WCo in R-3m, (11-20) surface, 4.0 Å film | HSE06 | theoretical bandgap energy 0.00 eV
Ca$_{2}$RhPdN in P4/mmm, tetragonal, neutral Pd-on-Ca antisite (Pd$_{\mathrm{Ca}}$), relative to the pure elements, supercell of 40 atoms | PBEsol | formation energy 2.23 eV